DFT results

[PBE] beta-NiAl (remark: without LO-TO splitting): highest optical phonon frequency at Γ = 289 1/cm